Sc₃InGa₂Al₄Sb₁₀ [C2]; PET-MAD-S 1.6 (machine-learned potential); formation energy: -0.34 eV/atom
yttrium cobalt copper sulfide Y₄CoCuS₂ [Amm2]; HSE06 (remark: doubtful: it includes the strain energy of another functional's geometry); formation energy: -1.13 eV/atom
Ta₅Sn intermetallic [Cmmm]; SCAN (remark: doubtful: it includes the strain energy of another functional's geometry); formation energy: -0.04 eV/atom
La₂S₂Se [R3̄m]; rMS-RPBEl (remark: doubtful: it includes the strain energy of another functional's geometry); formation energy: -2.04 eV/atom
GeSb₂Te₄ [I4̄m2]; GGA-PBEsol; formation energy: -0.01 eV/atom [expt.: GeSb2Te4 (phase not stated): formation enthalpy = -92 kJ/mol]
Re₅Ga intermetallic [Cmmm]; MACE-MPA-0 (machine-learned potential); formation energy: 0.15 eV/atom
calcium copper zinc phosphide Ca₃Cu₂Zn₂P₄ [P3̄m1]; GGA-PBEsol; formation energy: -0.82 eV/atom
VAu₂ intermetallic [Cmcm]; MACE-MPA-0 (machine-learned potential); formation energy: 0.02 eV/atom
Mg₂Ni₁₀As₃P [C2]; MACE-MPA-0 (machine-learned potential); formation energy: -0.30 eV/atom
B20 CoSi; HSE06; formation energy: -0.38 eV/atom [expt.: formation enthalpy = -100 kJ/mol (298 K)]
BaSr₄Mg₄ intermetallic [I4/mmm]; SevenNet-l3i5 (machine-learned potential) (remark: doubtful: it relaxed to a cell whose proportions differ from the given one's by over 8%); formation energy: -0.01 eV/atom
strontium magnesium germanide SrMgGe₄ [P6/mmm]; vdW-DF-cx; formation energy: -0.29 eV/atom
NaLi₂Ba₃SbBi₂ [Imm2]; GGA-PBEsol; formation energy: -0.85 eV/atom
La₃Au₃AsP₂H₃ [R3]; SCAN; formation energy: -0.98 eV/atom
copper indium tin antimonide Cu₄InSn₂Sb [Pmm2]; GGA-PBEsol; formation energy: 0.02 eV/atom
RbNaPo [P4/nmm]; vdW-DF-cx; formation energy: -0.98 eV/atom